{"compound": "SrCsP", "space_group": "P4/nmm, no. 129", "method": "DFT (PBEsol)", "directional harmonic mean hole mass ⟨1/m_h*⟩⁻¹ [m_0]": 0.955, "Hill shear modulus [GPa]": 8.85, "Young's modulus (Voigt–Reuss–Hill average) [GPa]": 23.22, "elastic constant C11 [GPa]": 39.38, "elastic constant C12 [GPa]": 6.40}
{"compound": "WCa₂Se₅", "space_group": "C2, no. 5", "method": "TASK", "directional harmonic mean hole mass ⟨1/m_h*⟩⁻¹ [m_0]": 1.185}
{"compound": "RbCsGeF₄Br₂", "space_group": "I4̄m2, no. 119", "method": "TM", "remark": "doubtful", "directional harmonic mean hole mass ⟨1/m_h*⟩⁻¹ [m_0]": 3.324}
{"compound": "BiMgKCl₆", "space_group": "P312, no. 149", "method": "DFT (PBEsol)", "remark": "doubtful", "directional harmonic mean hole mass ⟨1/m_h*⟩⁻¹ [m_0]": 7.391}
{"compound": "AsPTe3", "space_group": "Cm", "method": "r2SCAN+D3(BJ)", "remark": "doubtful: the gap is so narrow that the bands may be inverted", "directional harmonic mean hole mass ⟨1/m_h*⟩⁻¹ [m_0]": 0.159}
{"compound": "SnMnIn₂S₄", "space_group": "I4̄2m, no. 121", "method": "r2SCAN meta-GGA", "directional harmonic mean hole mass ⟨1/m_h*⟩⁻¹ [m_0]": 0.613, "frequency of the highest optical mode at Γ in the computed cell [cm-1]": 357.2, "largest on-site spin moment [μ_B]": 4.365}
{"compound": "ordered LiGaSe₀.₅Te₁.₅", "space_group": "C2, no. 5", "method": "r2SCAN+D3(BJ)+SOC", "directional harmonic mean hole mass ⟨1/m_h*⟩⁻¹ [m_0]": 0.357}
{"compound": "ZrPbO4", "space_group": "Cmmm", "method": "DFT (PBEsol)", "directional harmonic mean hole mass ⟨1/m_h*⟩⁻¹ [m_0]": 1.827, "Hill shear modulus [GPa]": 70.48, "Young's modulus (Voigt–Reuss–Hill average) [GPa]": 185.7, "Poisson's ratio (Hill)": 0.317, "v_L (polycrystal) [km s⁻¹]": 5.933}
{"compound": "ordered Cs₀.₅Rb₁.₅Te₀.₇₅Se₀.₂₅", "space_group": "Fmm2, no. 42", "method": "N12", "directional harmonic mean hole mass ⟨1/m_h*⟩⁻¹ [m_0]": 2.289, "Hill shear modulus [GPa]": 5.25, "Young's modulus (Voigt–Reuss–Hill average) [GPa]": 13.62, "frequency of the highest optical mode at Γ in the computed cell [cm-1]": 85.11, "ΔE_mix vs. P4̄m2 CsRb₃Te₂ and P4̄m2 CsRb₃Se₂ [meV atom⁻¹]": 4.364, "Poisson's ratio (Hill)": 0.297}
{"compound": "SnCa₂Te₃", "space_group": "P3̄m1, no. 164", "method": "r2SCAN meta-GGA", "directional harmonic mean hole mass ⟨1/m_h*⟩⁻¹ [m_0]": 0.348}
{"compound": "ordered In₀.₆Ga₀.₄Sb", "space_group": "Cm, no. 8", "method": "HSE06 hybrid DFT", "directional harmonic mean hole mass ⟨1/m_h*⟩⁻¹ [m_0]": 0.059}
{"compound": "LiYTe2", "space_group": "R-3m", "method": "DFT (PBEsol)", "directional harmonic mean hole mass ⟨1/m_h*⟩⁻¹ [m_0]": 0.465, "Hill shear modulus [GPa]": 22.45, "Young's modulus (Voigt–Reuss–Hill average) [GPa]": 56.00, "elastic constant C11 [GPa]": 74.91, "elastic constant C12 [GPa]": 20.90}
{"compound": "CdZn3STe3", "space_group": "Amm2", "method": "LDA+U", "directional harmonic mean hole mass ⟨1/m_h*⟩⁻¹ [m_0]": 0.213}
{"compound": "YIn₂Sc₄N₇", "space_group": "R3m, no. 160", "method": "DFT (PBEsol)", "directional harmonic mean hole mass ⟨1/m_h*⟩⁻¹ [m_0]": 0.401, "Hill shear modulus [GPa]": 120.6, "Young's modulus (Voigt–Reuss–Hill average) [GPa]": 300.1, "elastic constant C11 [GPa]": 383.1, "elastic constant C12 [GPa]": 111.3}
{"compound": "Te₂As₂S", "space_group": "R3̄m, no. 166", "method": "DFT (PBEsol)", "directional harmonic mean hole mass ⟨1/m_h*⟩⁻¹ [m_0]": 0.289}
{"compound": "BiLuO₂I₂", "space_group": "P4mm, no. 99", "method": "TASK", "directional harmonic mean hole mass ⟨1/m_h*⟩⁻¹ [m_0]": 0.657}
{"compound": "Rb3TaSeTe3", "space_group": "R3m", "method": "r2SCAN meta-GGA", "directional harmonic mean hole mass ⟨1/m_h*⟩⁻¹ [m_0]": 0.889}
{"compound": "SrY2Se4", "space_group": "Fd-3m", "method": "DFT (PBEsol)", "remark": "doubtful", "directional harmonic mean hole mass ⟨1/m_h*⟩⁻¹ [m_0]": 0.899}
{"compound": "SrRa₄O₅", "space_group": "I4/m, no. 87", "method": "r2SCAN meta-GGA", "directional harmonic mean hole mass ⟨1/m_h*⟩⁻¹ [m_0]": 0.933}
{"compound": "CsClF₂", "space_group": "Pnnm, no. 58", "method": "DFT (PBEsol)", "directional harmonic mean hole mass ⟨1/m_h*⟩⁻¹ [m_0]": 4.017, "Hill shear modulus [GPa]": 3.15, "Young's modulus (Voigt–Reuss–Hill average) [GPa]": 8.67, "Poisson's ratio (Hill)": 0.377, "v_L (polycrystal) [km s⁻¹]": 2.203, "transverse sound velocity v_t of the polycrystalline aggregate [km s⁻¹]": 0.980}
{"compound": "ordered GaP₀.₅As₀.₂₅Sb₀.₂₅", "space_group": "Pmm2, no. 25", "system": "same cell size and shape as Al₄P₂AsSb", "method": "DFT (PBEsol)", "remark": "doubtful: the gap is so narrow that the bands may be inverted", "directional harmonic mean hole mass ⟨1/m_h*⟩⁻¹ [m_0]": 0.087}
{"compound": "ordered Cs₀.₆Li₀.₄I", "space_group": "Imm2, no. 44", "method": "AM05", "remark": "doubtful: it relaxed to a cell whose proportions differ from the given one's by over 8%", "directional harmonic mean hole mass ⟨1/m_h*⟩⁻¹ [m_0]": 0.975}
{"compound": "ordered LiBeP₀.₅Sb₀.₅", "space_group": "P4mm, no. 99", "method": "DFT (PBEsol)", "directional harmonic mean hole mass ⟨1/m_h*⟩⁻¹ [m_0]": 0.270, "Hill shear modulus [GPa]": 27.09, "Young's modulus (Voigt–Reuss–Hill average) [GPa]": 69.48, "elastic constant C11 [GPa]": 145.7, "elastic constant C12 [GPa]": 5.78}
{"compound": "SnMg₃CaN₄", "space_group": "Cm, no. 8", "method": "DFT (PBEsol)", "remark": "doubtful", "directional harmonic mean hole mass ⟨1/m_h*⟩⁻¹ [m_0]": 1.149}
{"compound": "CdBa₂O₃", "space_group": "P3̄m1, no. 164", "method": "DFT-LDA", "directional harmonic mean hole mass ⟨1/m_h*⟩⁻¹ [m_0]": 0.933, "Hill shear modulus [GPa]": 27.21, "Young's modulus (Voigt–Reuss–Hill average) [GPa]": 74.98, "elastic constant C11 [GPa]": 133.1, "elastic constant C12 [GPa]": 99.02}
{"compound": "Al₂GaPAs₂", "space_group": "I4̄m2, no. 119", "method": "MN15-L", "directional harmonic mean hole mass ⟨1/m_h*⟩⁻¹ [m_0]": 0.307}
{"compound": "ordered Cs₀.₅Rb₀.₅F", "space_group": "P4/mmm, no. 123", "method": "DFT-LDA", "directional harmonic mean hole mass ⟨1/m_h*⟩⁻¹ [m_0]": 1.828}
{"compound": "CdBaAsH", "space_group": "P4/nmm, no. 129", "method": "TASK", "directional harmonic mean hole mass ⟨1/m_h*⟩⁻¹ [m_0]": 0.396}
{"compound": "ordered Sr₀.₅Ca₀.₅Cl₂", "space_group": "P4/mmm, no. 123", "system": "(1,1) superlattice", "method": "TASK", "remark": "doubtful", "directional harmonic mean hole mass ⟨1/m_h*⟩⁻¹ [m_0]": 1.078}
{"compound": "Fr2K2OBrCl", "space_group": "I4mm", "method": "rSCAN", "remark": "doubtful", "directional harmonic mean hole mass ⟨1/m_h*⟩⁻¹ [m_0]": 1.866}
{"compound": "HfAg₃LiSe₄", "space_group": "P4̄3m, no. 215", "method": "DFT (PBEsol)", "directional harmonic mean hole mass ⟨1/m_h*⟩⁻¹ [m_0]": 0.570, "Hill shear modulus [GPa]": 14.18, "Young's modulus (Voigt–Reuss–Hill average) [GPa]": 37.44, "elastic constant C11 [GPa]": 61.39, "elastic constant C12 [GPa]": 21.27}
{"compound": "In₇NP₆", "space_group": "I4̄m2, no. 119", "method": "r2SCAN+rVV10", "directional harmonic mean hole mass ⟨1/m_h*⟩⁻¹ [m_0]": 0.149}